Calculated properties

| formula | system | theory | remark | result |
|---|---|---|---|---|
| isolated neutral W–Bi atom pair | putative electronic ground state | scalar-relativistic r²SCAN | - | E(HOMO) at a distance of 0.45 Å -3.28 eV; E(HOMO) at a distance of 0.5 Å -3.41 eV; E(HOMO) at a distance of 0.6 Å -4.68 eV; E(HOMO) at a distance of 0.7 Å -4.88 eV; E(HOMO) at a distance of 0.8 Å -4.83 eV; E(HOMO) at a distance of 0.9 Å -4.88 eV |
| free-standing (01-11) film of 6 cation layers cut from hexagonal (P-3m1) La2O3 | lattice allowed to relax in the film plane, areas evaluated as cut, nothing adsorbed, axes of the 3.9 × 3.9 × 6.1 Å cell | PBEsol on r²SCAN+rVV10 geometries | not checked against measurements | surface formation energy (mean of both faces) 0.68 J/m^2; energy relative to the bulk hexagonal (P-3m1) phase 193.6 meV per cation; magnitude of the vacuum potential step across the slab 0.00 eV |